| compound | theory | shortest distance to an Al atom at the transition state of the lowest-barrier hop [angstrom] | saddle-point height over the outermost atom of the clean surface, lowest-energy hopping path [angstrom] | net atomic charge from Bader analysis at the saddle of the easiest hop [e] | Hirshfeld spin moment (absolute value) of the diffusing adatom at the top of the lowest hopping barrier [μ_B] |
|---|---|---|---|---|---|
| single Pt atom adsorbed on Al(100) | r²SCAN+rVV10 | 2.29 | 1.53 | -1.58 | 0.00 |